IrSi (Pnma), dissolved Sn, rich limits set by the pure elements or spontaneous vacancies, ignoring other compounds by PBEsol on r2SCAN geometries (remark: the same calculation in r2SCAN missed its lab check; this route is in doubt) => activation energy for Si-vacancy-mediated diffusion at equilibrium under Ir-rich conditions, referenced to the most stable site 3.38 eV, equilibrium activation energy Q for diffusion via Si vacancies in the Si-rich limit, measured from its lowest-energy site 5.47 eV